Simulation summary

compound & space group & theory & CBM effective mass [m_e] \\
\hline
AlH$_{5}$C$_{6}$OCl$_{2}$ & P-1 & r²SCAN+rVV10 & 2.10 \\
CaCrF5 & C2/c & r²SCAN+U & 2.20 \\
Bi2Ge3O9 & P63/m & r²SCAN & 0.79 \\
Sr$_{10}$(AsO$_{4}$)$_{6}$S & P-3 & r²SCAN & 0.47 \\
Ni$_{2}$Mn$_{3}$Sb(PO$_{4}$)$_{6}$ & P1 & r²SCAN+U & 2.80 \\
MgCdZn$_{2}$O$_{4}$ & I-42m & r²SCAN & 0.24 \\
Li$_{2}$Mn(SO$_{4}$)$_{2}$ & P2$_{1}$/c & r²SCAN+U & 1.30 \\
CaCN$_{2}$ & R-3m & r²SCAN & 0.61 \\
N & P42/mnm & r²SCAN+rVV10 & 1.30 \\
Rb$_{2}$MgCdAs$_{2}$ & P-4m2 & r²SCAN+rVV10 & 0.14 \\
Cu$_{4}$In$_{3}$AlSe$_{8}$ & P1 & r²SCAN & 0.07 \\
KNaS3 & Cmc21 & r²SCAN+rVV10 & 0.58 \\
RbPuGeS4 & P-1 & r²SCAN+rVV10 & 13.00 \\
alpha-VO(SO$_{4}$) & - & r²SCAN+U+rVV10 & 2.00 \\
NaMg$_{4}$Bi$_{3}$ & R-3m & r²SCAN+rVV10 & 0.08 \\
Ag$_{2}$PS$_{3}$ & P2$_{1}$/c & r²SCAN & 1.70 \\
BeAl$_{2}$Po$_{4}$ & I-4 & r²SCAN+rVV10 & 0.14 \\
KLi$_{3}$Th$_{2}$Se$_{6}$ & C2/m & r²SCAN+rVV10 & 0.92 \\
Rb2CaF4 & I4/mmm & r²SCAN & 0.54 \\
AcCoPaO$_{5}$ & C2/c & r²SCAN+U & 13.00 \\
InSbSe$_{3}$ & Pnma & r²SCAN+rVV10 & 0.39 \\
C$_{8}$H$_{12}$F$_{6}$N$_{3}$P & P-1 & r²SCAN+rVV10 & 7.70 \\
Na$_{2}$ScPuO$_{6}$ & R-3 & r²SCAN & 4.60 \\
Cs$_{4}$Cd$_{3}$F$_{10}$ & I4/mmm & r²SCAN & 0.53 \\